Calculated properties

formula  symmetry  case  method  remark  result
cubic CoCuAs  F-43m  -  DFT-r2SCAN  -  density 7.945 g/cm³; avg. NN distance r_NN 2.375 Å; unit cell dimension a 5.485 Å; average Cu-site bond length (4 nearest neighbors) 2.375 Å
monoclinic C6At6  P2_1/c  -  PET-MAD-S 1.6+D3(BJ) (machine-learned potential)  -  mean atomic volume 26.5 Å3/atom
Cr3Co  Pm-3n  -  OFR2  doubtful  mean atomic volume 10.9 Å3/atom
C2Br3N  Cmc21  at 3 GPa  rVV10  -  mean atomic volume 19.7 Å3/atom